HSE06 ΔSCF on r2SCAN+rVV10 geometries predicts that a surface Al atom (bonded to 3 O and F, and to F of the adsorbate; 3.0 Å below the adsorbate-free surface's top heavy atom) beside reacted HF (split into F (on Al) and H (on O)) on a-Al2O3 (7.2 F/nm²) (adsorbate coverage of 0.90 per nm²) (remark: its lab check passed, but had no case like this; one small patch, and a learned potential made the glass; the surface is metastable, as it has a lower form; other products may be lower) has an Al 2p3/2 relative binding energy (substrate line set to zero) of 0.36 eV.